When Te substituting for P at the P-core Lomer edge dislocation in GaP in F4̄3m (Burgers vector 1/2⟨110⟩, line along ⟨110⟩, glide plane (001), core structure: 5/7 ring, one defect per 15.4 Å of line) is calculated with HSE06 on r2SCAN geometries (remark: not checked against measurements; includes the potential of a charged line, which depends on the cell; the crystal between the cell's cores is strongly sheared), the transition level above the bulk valence band (+1/-1, at the core) is 1.34 eV.
We ran r2SCAN on Be_i at the 90° Shockley partial in Si in Fd3̄m (Burgers vector 1/6⟨112⟩, line along ⟨110⟩, glide plane (111), core structure: glide set, with the double-period reconstruction, one defect per 15.4 Å of line) (remark: not checked against measurements) and found that its transition level above the bulk valence band (+2/+1, at the core) is 0.19 eV, its transition level above the bulk valence band (+1/0, at the core) is 0.26 eV, its transition level above the bulk valence band (+2/+1, in the bulk) is 0.14 eV and its transition level above the bulk valence band (+1/0, in the bulk) is 0.55 eV.